DFT results

Within r²SCAN+rVV10, MoO(P$_2$O$_7$) [C2/m] is found to have a F$_{vib}$(50 K) of 96 meV atom⁻¹, a F$_{vib}$(100 K) of 95 meV atom⁻¹, a F$_{vib}$(200 K) of 87 meV atom⁻¹, a F$_{vib}$(298 K) of 74 meV atom⁻¹, a F$_{vib}$(600 K) of 4 meV atom⁻¹ and a F$_{vib}$(1000 K) of -141 meV atom⁻¹.
double perovskite Gd$_2$MgIrO$_6$ was studied in r²SCAN, where its F$_{vib}$(50 K) equals 61 meV atom⁻¹, its F$_{vib}$(100 K) equals 60 meV atom⁻¹, its F$_{vib}$(200 K) equals 50 meV atom⁻¹, its F$_{vib}$(298 K) equals 32 meV atom⁻¹, its F$_{vib}$(600 K) equals -59 meV atom⁻¹ and its F$_{vib}$(1000 K) equals -237 meV atom⁻¹.
BaFe$_3$(PO$_4$)$_3$ [Imma] was studied in r²SCAN+U, where its F$_{vib}$(50 K) equals 85 meV atom⁻¹, its F$_{vib}$(100 K) equals 84 meV atom⁻¹, its F$_{vib}$(200 K) equals 76 meV atom⁻¹, its F$_{vib}$(298 K) equals 61 meV atom⁻¹, its F$_{vib}$(600 K) equals -15 meV atom⁻¹ and its F$_{vib}$(1000 K) equals -170 meV atom⁻¹.
Within r²SCAN, BaTiO3 [P21/m] is found to have a F$_{vib}$(50 K) of 62 meV atom⁻¹, a F$_{vib}$(100 K) of 59 meV atom⁻¹, a F$_{vib}$(200 K) of 46 meV atom⁻¹, a F$_{vib}$(298 K) of 25 meV atom⁻¹, a F$_{vib}$(600 K) of -76 meV atom⁻¹ and a F$_{vib}$(1000 K) of -265 meV atom⁻¹.
K$_2$NaBP$_2$ [C2/m] was studied in r²SCAN+rVV10, where its F$_{vib}$(50 K) equals 42 meV atom⁻¹, its F$_{vib}$(100 K) equals 38 meV atom⁻¹, its F$_{vib}$(200 K) equals 18 meV atom⁻¹, its F$_{vib}$(298 K) equals -12 meV atom⁻¹, its F$_{vib}$(600 K) equals -145 meV atom⁻¹ and its F$_{vib}$(1000 K) equals -377 meV atom⁻¹.
Within r²SCAN, lithium lanthanum gold oxide (LiLa$_4$AuO$_8$) [Cmmm] is found to have a F$_{vib}$(50 K) of 52 meV atom⁻¹, a F$_{vib}$(100 K) of 50 meV atom⁻¹, a F$_{vib}$(200 K) of 38 meV atom⁻¹, a F$_{vib}$(298 K) of 18 meV atom⁻¹, a F$_{vib}$(600 K) of -84 meV atom⁻¹ and a F$_{vib}$(1000 K) of -277 meV atom⁻¹.
monoclinic LaVO$_4$ was studied in r²SCAN, where its F$_{vib}$(50 K) equals 69 meV atom⁻¹, its F$_{vib}$(100 K) equals 67 meV atom⁻¹, its F$_{vib}$(200 K) equals 56 meV atom⁻¹, its F$_{vib}$(298 K) equals 37 meV atom⁻¹, its F$_{vib}$(600 K) equals -55 meV atom⁻¹ and its F$_{vib}$(1000 K) equals -233 meV atom⁻¹.
ABW-type RbAlSiO$_4$ was studied in r²SCAN, where its F$_{vib}$(50 K) equals 83 meV atom⁻¹, its F$_{vib}$(100 K) equals 81 meV atom⁻¹, its F$_{vib}$(200 K) equals 70 meV atom⁻¹, its F$_{vib}$(298 K) equals 52 meV atom⁻¹, its F$_{vib}$(600 K) equals -35 meV atom⁻¹ and its F$_{vib}$(1000 K) equals -202 meV atom⁻¹.
BaSrV4N8 [P-31m] was studied in r²SCAN, where its F$_{vib}$(50 K) equals 74 meV atom⁻¹, its F$_{vib}$(100 K) equals 72 meV atom⁻¹, its F$_{vib}$(200 K) equals 63 meV atom⁻¹, its F$_{vib}$(298 K) equals 47 meV atom⁻¹, its F$_{vib}$(600 K) equals -37 meV atom⁻¹ and its F$_{vib}$(1000 K) equals -203 meV atom⁻¹.
Within r²SCAN, α-Ca$_3$N$_2$ is found to have a F$_{vib}$(50 K) of 51 meV atom⁻¹, a F$_{vib}$(100 K) of 49 meV atom⁻¹, a F$_{vib}$(200 K) of 39 meV atom⁻¹, a F$_{vib}$(298 K) of 20 meV atom⁻¹, a F$_{vib}$(600 K) of -77 meV atom⁻¹ and a F$_{vib}$(1000 K) of -264 meV atom⁻¹.
Within r²SCAN, LaCuO2 [P63/mmc] is found to have a F$_{vib}$(50 K) of 49 meV atom⁻¹, a F$_{vib}$(100 K) of 46 meV atom⁻¹, a F$_{vib}$(200 K) of 31 meV atom⁻¹, a F$_{vib}$(298 K) of 6 meV atom⁻¹, a F$_{vib}$(600 K) of -107 meV atom⁻¹ and a F$_{vib}$(1000 K) of -315 meV atom⁻¹.
Within r²SCAN, RbCa(CO$_3$)F [P$\bar{6}$2m] is found to have a F$_{vib}$(50 K) of 78 meV atom⁻¹, a F$_{vib}$(100 K) of 75 meV atom⁻¹, a F$_{vib}$(200 K) of 60 meV atom⁻¹, a F$_{vib}$(298 K) of 38 meV atom⁻¹, a F$_{vib}$(600 K) of -66 meV atom⁻¹ and a F$_{vib}$(1000 K) of -255 meV atom⁻¹.
Rb2ThSi3O9 [P63/m] was studied in r²SCAN, where its F$_{vib}$(50 K) equals 77 meV atom⁻¹, its F$_{vib}$(100 K) equals 74 meV atom⁻¹, its F$_{vib}$(200 K) equals 61 meV atom⁻¹, its F$_{vib}$(298 K) equals 41 meV atom⁻¹, its F$_{vib}$(600 K) equals -55 meV atom⁻¹ and its F$_{vib}$(1000 K) equals -234 meV atom⁻¹.
Within r²SCAN, strontium gadolinium bismuth oxide (Sr$_2$GdBiO$_6$) [P2$_1$/c] is found to have a F$_{vib}$(50 K) of 51 meV atom⁻¹, a F$_{vib}$(100 K) of 48 meV atom⁻¹, a F$_{vib}$(200 K) of 35 meV atom⁻¹, a F$_{vib}$(298 K) of 13 meV atom⁻¹, a F$_{vib}$(600 K) of -94 meV atom⁻¹ and a F$_{vib}$(1000 K) of -292 meV atom⁻¹.
La$_2$CuN$_2$F$_2$ [I4/mmm] was studied in r²SCAN, where its F$_{vib}$(50 K) equals 44 meV atom⁻¹, its F$_{vib}$(100 K) equals 42 meV atom⁻¹, its F$_{vib}$(200 K) equals 28 meV atom⁻¹, its F$_{vib}$(298 K) equals 5 meV atom⁻¹, its F$_{vib}$(600 K) equals -106 meV atom⁻¹ and its F$_{vib}$(1000 K) equals -312 meV atom⁻¹.
Mn$_4$GeSe$_8$ [F$\bar{4}$3m] was studied in r²SCAN, where its F$_{vib}$(50 K) equals 26 meV atom⁻¹, its F$_{vib}$(100 K) equals 20 meV atom⁻¹, its F$_{vib}$(200 K) equals -2 meV atom⁻¹, its F$_{vib}$(298 K) equals -37 meV atom⁻¹, its F$_{vib}$(600 K) equals -185 meV atom⁻¹ and its F$_{vib}$(1000 K) equals -441 meV atom⁻¹.